Calculated properties

Calculations on Zn₃CdSSe₂Te (Cm) with PBEsol yield an average electron effective mass of 0.09 mₑ.

Calculations on SiS2 (P3221) (at 3 GPa) with r²SCAN yield a calculated band gap Eg of 2.63 eV.

With r²SCAN, we obtain for Pt₂AuMg₃ (P4/mmm) (external pressure of 3 GPa) a calculated band gap Eg of 0.00 eV.

With BLYP, we obtain for KTl₂AlF₆ (Fm-3m) an atomic volume of 17.8 Å³/atom.